rhombohedral K₂Li₂SrBi₂ (R3̄m, rhombohedral) was studied in r²SCAN, where its calculated Kane energy of the transition across the least direct gap equals 4.52 eV. Cu3AgZn4 (I4/mmm) was studied in r²SCAN, where its calculated band gap equals 0.00 eV. orthorhombic YBeSi₂(110) (Cmcm, orthorhombic) was studied in r2SCAN+rVV10, where its surface energy equals 1.16 J/m2. Within r2SCANh, monoclinic TaNbO₅ (Cc, monoclinic) is found to have a net moment of 0.00 μB/atom. orthorhombic YHF₂ (Pnma, orthorhombic) was studied in r²SCAN, where its density equals 4.48 g/cm³ and its cohesive energy equals 5.20 eV/atom. Within r2SCAN+rVV10, trigonal Li₂HfAs₂ (P3̄m1, trigonal) is found to have a net moment of 0.00 μB/atom. orthorhombic AuPo₂Te₃ (Cmcm, orthorhombic) was studied in DFT-LDA, where its shear modulus equals 15 GPa and its Young's modulus equals 41 GPa. Bi2SnS4 (Pnma) was studied in r2SCAN with the gap of HSE06, with independent particles, where its film's extinction coefficient k at 365 nm equals 2.17 and its film's refractive index n at 365 nm equals 4.22. Within HSE06 with spin-orbit coupling, K8Sr4Hg4BiSb3As4 (Pm) is found to have a spin splitting at the conduction edge in HSE06 of 46 meV, a band gap with spin-orbit coupling in HSE06 of 0.19 eV, a spin splitting at the valence edge in HSE06 of 32 meV and a linear coefficient of the conduction edge's spin splitting in HSE06 of 1.90 eV Å. LaZrNbO6 (P312) was studied in PBE0, where its net moment equals 0.00 μB/atom. rhombohedral Sn₃Ta₄O₁₃ (R3, rhombohedral) (temperature: 300) was studied in r²SCAN, where its lattice thermal conductivity along c at 300 K by the Boltzmann equation in r2SCAN equals 1.09 W/(m K). Within r²SCAN, monoclinic Hg₂SbAs₂P (P2₁, monoclinic) is found to have a volume of 28.3 Å³/atom. MgTeS3 (R3c) was studied in r2SCAN+rVV10, for one domain at 0 K, where its size of the longitudinal piezoelectric coefficient d along c equals 50.3 pC/N. tetragonal K₂ZnSnSe₄ (I4̄2m, tetragonal) was studied in r²SCAN, where its volume equals 27.6 Å³/atom. Within r2SCAN+rVV10, TlGaAl2As4 (Pmn21) is found to have a volume of 24.2 Å³/atom. cubic Bi₃Os₃O₁₁(110) (Pn3̄, cubic) was studied in r²SCAN, where its surface energy equals 1.21 J/m2. Within r²SCAN, the (130) surface of CoFe2Te3 (Imm2) is found to have a surface energy of 0.42 J/m2. orthorhombic ReCoB (Pnma, orthorhombic) was studied in r²SCAN, where its energy of formation equals -0.22 eV/atom. Within HSE06 with spin-orbit coupling where it matters, at 300 K, monoclinic NaCa₂Y₂AsS₄ (C2/m, monoclinic) (carriers: holes) is found to have a density-of-states mass of the holes in HSE06 of 0.66 mₑ. trigonal CeThON₂ (P3m1, trigonal) was studied in r²SCAN, where its energy of formation equals -2.38 eV/atom. Within r²SCAN, the (151) surface of Pd5Cu2In2 (Cmmm) is found to have a surface energy of 1.45 J/m2. Within r2SCAN+U, tetragonal AgPb₂Cu₂V₃O₁₂ (I4₁/acd, tetragonal) is found to have a density of 6.38 g/cm³ and an energy above competing phases of 33 meV/atom. orthorhombic Nb₃W(101) (Pmma, orthorhombic) was studied in r²SCAN, where its work function equals 3.66 eV. Within r²SCAN, Lu4Cu3ZnSn4 (P-43m) is found to have a phonon-limited resistivity at 300 K along the best direction in r2SCAN of 18.46 μΩ cm, a ratio of the highest to the lowest resistivity by direction in r2SCAN of 1.00, a phonon-limited resistivity at 77 K by Ziman's formula in r2SCAN of 3.30 μΩ cm, a rise of the phonon-limited resistivity with temperature at 300 K in r2SCAN of 0.353 % per K, a Drude lifetime of the electrons at 300 K in r2SCAN of 24.1 fs and a plasma energy in r2SCAN of 3.31 eV.